Simulation summary

compound & symmetry & case & theory & remark & result \\
\hline
4H-CSi & P6$_{3}$mc, #186 & rhenium incorporated on the silicon sublattice, at a hexagonal (h) Si lattice site, total spin moment 1 μB in the 0 charge state and 0 μB in the -1 charge state & HSE06 hybrid DFT & - & mass-weighted lattice relaxation ΔQ between the 0 and -1 charge states 0.88 amu^½ Å; maximum ionic displacement between the 0 and -1 charge states 0.07 Å \\
beta-Si3N4 & P63/m & interstitial Ti, net spin 3 μB at charge +1 and 2 μB at charge 0 & HSE06 hybrid DFT & one charge is never the lowest (negative U) & mass-weighted lattice relaxation ΔQ between the +1 and 0 charge states 1.08 amu^½ Å; maximum ionic displacement between the +1 and 0 charge states 0.10 Å \\
diamond cubic Si & - & divacancy (V2), total magnetic moment 0 μB for q = 0 and 1 μB for q = -1 & HISS & may be a broken-symmetry spin state; the spin is unsure & mass-weighted lattice relaxation ΔQ between the 0 and -1 charge states 3.56 amu^½ Å; maximum ionic displacement between the 0 and -1 charge states 0.28 Å \\
polar orthorhombic HfO$_{2}$ & Pca2$_{1}$, #29 & lutetium incorporated on the hafnium sublattice, total magnetic moment 2 μB for q = +1 and 1 μB for q = 0 & r2SCAN meta-GGA & the same atoms are lower as another defect; one charge would lose its carrier to a band & mass-weighted lattice relaxation ΔQ between the +1 and 0 charge states 2.35 amu^½ Å; maximum ionic displacement between the +1 and 0 charge states 0.11 Å \\
α-GaN & - & boron incorporated on the gallium sublattice complexed with a gallium vacancy defect, overall spin moment 1 μB when the defect charge is +2, 0 μB when it is +1, metastable arrangement when it is +1 & HISS & the same atoms are lower as another defect; the spin is unsure; may be a broken-symmetry spin state & mass-weighted lattice relaxation ΔQ between the +2 and +1 charge states 1.97 amu^½ Å; maximum ionic displacement between the +2 and +1 charge states 0.17 Å \\
beta-Ga$_{2}$O$_{3}$ & C2/m, #12 & oxygen vacancy defect, O site surrounded by 4 Ga atoms averaging 2.01 Å away, m$_{tot}$(q = +2) = 0 μB, m$_{tot}$(q = +1) = 1 μB, q = +1 not in its ground-state configuration & r2SCAN meta-GGA & one charge is never the lowest (negative U) & mass-weighted lattice relaxation ΔQ between the +2 and +1 charge states 2.49 amu^½ Å; maximum ionic displacement between the +2 and +1 charge states 0.14 Å \\
InGaZnO4 & P2/m & vacancy of Zn, with its cations ordered, net spin 0 μB at charge 0 and 1 μB at charge -1, in a metastable form at charge 0 & HSE06 hybrid DFT & one charge is never the lowest (negative U); may be a broken-symmetry spin state & mass-weighted lattice relaxation ΔQ between the 0 and -1 charge states 3.02 amu^½ Å; maximum ionic displacement between the 0 and -1 charge states 0.20 Å \\
alpha-quartz SiO2 & P3221 & interstitial Na, net spin 1 μB at charge 0 and 0 μB at charge -1, in a metastable form at charge -1 & HISS & one charge is never the lowest (negative U) & mass-weighted lattice relaxation ΔQ between the 0 and -1 charge states 7.37 amu^½ Å; maximum ionic displacement between the 0 and -1 charge states 1.07 Å \\